a-InGaZnO4, Zn atom (with a share of the trapped electrons; neighbours O at 2.02, 2.04 and 2.13 Å; nearest metal In at 2.61 Å; 1.7 Å from the defect) at an O vacancy holding one H (charge -1; as H on metal; the missing O was bonded to 3 In and 1 Zn; nearest metals Zn at 1.7 Å, In at 2.0 Å, In at 2.3 Å, In at 2.3 Å and Zn at 3.0 Å) by r²SCAN ΔSCF (remark: not checked against measurements; a learned potential made the glass; it may ionize in a larger cell; metals trap two of the electrons, and in HSE06 such forms are almost never as stable as charge +1; without the cell's charged background, about 0.2 eV higher per unit of positive charge) → ΔE_B(Zn 2p) with respect to the pristine-film Zn average -0.16 eV